Simulation summary

At the r2SCAN level, Mn3FeV2Al2 [Fmmm] (remark: doubtful) shows a lowest optical phonon at the zone centre (negative if imaginary) of 110.0 cm⁻¹.
At the HSE06 level, V2Al [I4/mmm] shows a lowest optical phonon at the zone centre (negative if imaginary) of 284.3 cm⁻¹.
According to PET-OMat-S (machine-learned potential), V₅Ru₄Co [No. 123] has a lowest optical phonon at the zone centre (negative if imaginary) of 66.71 cm⁻¹.
According to HSE06, NbAuAl [No. 194] has a lowest optical phonon at the zone centre (negative if imaginary) of 66.32 cm⁻¹.
At the GFN1-xTB (tight binding) level, Cu₄CdHgI₈ [No. 38] shows a lowest optical phonon at the zone centre (negative if imaginary) of 34.60 cm⁻¹.
According to PET-OMat-S (machine-learned potential), TiAgSi2 [P4/nmm] has a lowest optical phonon at the zone centre (negative if imaginary) of 27.79 cm⁻¹.
At the PET-MAD-S 1.6 (machine-learned potential) level, V2Pt3 [Immm] shows a lowest optical phonon at the zone centre (negative if imaginary) of 82.58 cm⁻¹.
At the SevenNet-l3i5 (machine-learned potential) level, Co₂Pd₂Ni₃ [No. 160] shows a lowest optical phonon at the zone centre (negative if imaginary) of 36.14 cm⁻¹.
According to r2SCAN, 4H-Ge [P63/mmc] (+4.5% shear strain between [0001] and [11-20]) has a lowest optical phonon at the zone centre (negative if imaginary) of 51.26 cm⁻¹.
At the MEAM (force field) level, FeCo₇ [No. 187] shows a lowest optical phonon at the zone centre (negative if imaginary) of 125.6 cm⁻¹.
At the PET-OMat-S (machine-learned potential) level, ZrNbNi₁₂Sb₂ [No. 139] shows a lowest optical phonon at the zone centre (negative if imaginary) of 93.59 cm⁻¹.
At the PBEsol level, NaCaP [No. 216] shows a lowest optical phonon at the zone centre (negative if imaginary) of 202.8 cm⁻¹, a mean electronic relative permittivity of 6.080, an onset of strong absorption (10 per μm) of 2.161 eV, a reflectance at 589 nm of 30.39 %, a refractive index at 589 nm of 3.415 and an extinction coefficient at 589 nm of 0.363.